Simulation summary

compound & symmetry & method & remark & HSE06 mean altermagnetic band splitting [eV] \\
\hline
Mn2CrCl6 & Pnnm & a study of an altermagnet's splitting in HSE06 (with r2SCAN+U+rVV10's k-mesh correction) & - & 0.126 \\
RbCu2F5 & C2/c & a study of an altermagnet's splitting in HSE06 (with r2SCAN+rVV10's k-mesh correction) & - & 0.069 \\
monoclinic potassium iron technetium sulfide KFe2TcS4 & Cm & a test of r2SCAN+rVV10's magnetic order (no splitting calculated) & - & 0.000 \\
monoclinic TlReOCl$_{5}$ & No. 9 & a study of an altermagnet's splitting in HSE06 (with r2SCAN+rVV10's k-mesh correction) & from a coarse k-mesh & 0.048 \\
orthorhombic MnSnAs$_{2}$ & No. 33 & a study of an altermagnet's splitting in HSE06 (with PBEsol's k-mesh correction) & - & 0.028 \\
MgMn4Se5 & P63/mmc & a test of r2SCAN+rVV10's magnetic order (no splitting calculated) & - & 0.000 \\
monoclinic CoMn(CO$_{3}$)$_{2}$ & No. 14 & a study of an altermagnet's splitting in HSE06 (with r2SCAN's k-mesh correction) & from a coarse k-mesh & 0.031 \\
monoclinic manganese oxyhydroxide & No. 4 & a test of r2SCAN+U's magnetic order (no splitting calculated) & - & 0.000 \\
rhombohedral rubidium hexafluororuthenate(V) & No. 148 & a test of r2SCAN+rVV10's magnetic order (no splitting calculated) & - & 0.000 \\
monoclinic Tl$_{2}$MnCrCl$_{6}$ & No. 14 & a test of r2SCAN+U's magnetic order (no splitting calculated) & - & 0.000 \\
tetragonal K$_{2}$MgCrF$_{6}$ & No. 131 & a test of r2SCAN+U's magnetic order (no splitting calculated) & - & 0.000 \\
monoclinic manganese(II) fluoride & No. 14 & a study of an altermagnet's splitting in HSE06 (with r2SCAN+U's k-mesh correction) & from a coarse k-mesh & 0.024 \\
tetragonal MgV$_{2}$O$_{4}$ & No. 88 & a test of r2SCAN+U's magnetic order (no splitting calculated) & - & 0.000 \\
Mn2CrBrCl5 & P1 & a test of r2SCAN+U+rVV10's magnetic order (no splitting calculated) & - & 0.000 \\
cubic SrFe$_{3}$O$_{4}$ & No. 223 & a test of r2SCAN+U's magnetic order (no splitting calculated) & - & 0.000 \\
monoclinic LiCoF$_{4}$ & No. 14 & a test of r2SCAN's magnetic order (no splitting calculated) & - & 0.000 \\
trigonal Mn$_{2}$TlSbTe & No. 156 & a test of r2SCAN's magnetic order (no splitting calculated) & - & 0.000 \\
β-Fe$_{2}$O(PO$_{4}$) & - & a study of an altermagnet's splitting in HSE06 (with r2SCAN+U's k-mesh correction) & - & 0.296 \\
orthorhombic LaCrSe$_{2}$Cl & No. 63 & a study of an altermagnet's splitting in HSE06 (with r2SCAN's k-mesh correction) & - & 0.035 \\
double perovskite La2NiRuO6 & - & a test of r2SCAN+U's magnetic order (no splitting calculated) & - & 0.000 \\
monoclinic CuPd$_{2}$F$_{6}$ & No. 14 & a study of an altermagnet's splitting in HSE06 (with r2SCAN's k-mesh correction) & from a coarse k-mesh & 0.067 \\
orthorhombic lead copper vanadate hydroxide & No. 62 & a study of an altermagnet's splitting in HSE06 (with r2SCAN's k-mesh correction) & from a coarse k-mesh & 0.013 \\
monoclinic MnFeVO$_{5}$ & No. 15 & a study of an altermagnet's splitting in HSE06 (with r2SCAN's k-mesh correction) & from a coarse k-mesh & 0.119 \\
Ni5TiO2F10 & P-421m & a test of r2SCAN+U's magnetic order (no splitting calculated) & - & 0.000 \\
monoclinic FePdF$_{6}$ & No. 12 & a test of r2SCAN+U's magnetic order (no splitting calculated) & - & 0.000 \\
hollandite-type manganese dioxide & - & a study of an altermagnet's splitting in HSE06 (with r2SCAN's k-mesh correction) & - & 0.086 \\
tetragonal Ni$_{2}$FeF$_{6}$ & No. 136 & a study of an altermagnet's splitting in HSE06 (with r2SCAN+U's k-mesh correction) & from a coarse k-mesh & 0.006 \\
monoclinic potassium titanium fluoride KTi2F7 & P2/m & a test of r2SCAN+U's magnetic order (no splitting calculated) & - & 0.000 \\
Ag2MnTe2 & Cc & a study of an altermagnet's splitting in HSE06 (with r2SCAN's k-mesh correction) & from a coarse k-mesh & 0.041 \\
Cu2FeGeSe4 & I-42m & a test of r2SCAN's magnetic order (no splitting calculated) & - & 0.000 \\
MnCl2 & Pnnm & a study of an altermagnet's splitting in HSE06 (with r2SCAN+U+rVV10's k-mesh correction) & from a coarse k-mesh & 0.101 \\
orthorhombic osmium pentafluoride & No. 20 & a study of an altermagnet's splitting in HSE06 (with r2SCAN+rVV10's k-mesh correction) & - & 0.014 \\